First-principles data

1. antiperovskite Ca3AuN, neutral N vacancy (V(N)), N-rich limit: DFT-r2SCAN defect formation energy 2.37 eV
2. irarsite (IrAsS) in P213, neutral As vacancy, As-rich: DFT-r2SCAN defect formation energy 4.74 eV
3. Ga3AlN4 in Pmn2_1, neutral N vacancy (V(N)), N-rich limit: DFT-r2SCAN defect formation energy 4.70 eV
4. sudburyite (palladium antimonide) in P6_3/mmc, neutral Sb vacancy (V(Sb)), Sb-rich limit: DFT-r2SCAN defect formation energy 1.53 eV
5. CaTi2SnO6 in Amm2, neutral O vacancy, O-rich: DFT-r2SCAN defect formation energy 4.98 eV
6. K2Fe2O(BO3)2 in P321, neutral O vacancy (V(O)), O-rich limit: r2SCAN+U defect formation energy 3.15 eV
7. CdAlSbTe in R3m, neutral Te vacancy, Te-rich: r2SCAN+rVV10 defect formation energy 2.52 eV
8. SrAuCd in Pnma, neutral Sr vacancy (V(Sr)), Sr-rich limit: DFT-r2SCAN defect formation energy 2.43 eV
9. spinel ZFO in Fd-3m, neutral O vacancy (V(O)), O-rich limit: r2SCAN+U defect formation energy 4.38 eV
10. ZnGa3ON3 in P1, neutral N vacancy, N-rich: DFT-r2SCAN defect formation energy 2.97 eV
11. SrRh6Sb4 in P-6m2, neutral Sb vacancy (V(Sb)), Sb-rich limit: DFT-r2SCAN defect formation energy 2.88 eV
12. Sc2Pd3Sn in P-3m1, neutral Pd vacancy, Pd-rich: DFT-r2SCAN defect formation energy 1.30 eV
13. La2AlCrO6 in P2_1/c, neutral O vacancy (V(O)), O-rich limit: DFT-r2SCAN defect formation energy 5.50 eV
14. normal spinel magnesium indium sulfide, neutral In vacancy (V(In)), In-rich limit: r2SCAN+rVV10 defect formation energy 5.53 eV
15. Zr4Cu2N in Fd-3m, neutral N vacancy (V(N)), N-rich limit: DFT-r2SCAN defect formation energy 4.80 eV
16. CsBiSiS4 in P21/c, neutral Si vacancy, Si-rich: DFT-r2SCAN defect formation energy 3.72 eV
17. Au8Ga in Immm, neutral Ga vacancy (V(Ga)), Ga-rich limit: DFT-r2SCAN defect formation energy 0.43 eV
18. AgHg2GaSe4 in I-42m, neutral Ag vacancy (V(Ag)), Ag-rich limit: DFT-r2SCAN defect formation energy 0.88 eV
19. ZnIn2SnP4 in I-42m, neutral Zn vacancy (V(Zn)), Zn-rich limit: DFT-r2SCAN defect formation energy 3.43 eV
20. DyBiSe3 in R3m, neutral Se vacancy (V(Se)), Se-rich limit: HSE06+D3 defect formation energy 2.48 eV
21. As2TeSe2 in P2_1/c, neutral Se vacancy (V(Se)), Se-rich limit: r2SCAN+rVV10 defect formation energy 1.00 eV
22. La2Pt4In3 in Cmce, neutral La vacancy (V(La)), La-rich limit: DFT-r2SCAN defect formation energy 3.20 eV
23. Gd2Ti2O7 in Fd-3m, neutral O vacancy, O-rich: DFT-r2SCAN defect formation energy 5.86 eV
24. Cd5In2Se8 in I-4m2, neutral Cd vacancy (V(Cd)), Cd-rich limit: r2SCAN+rVV10 defect formation energy 2.37 eV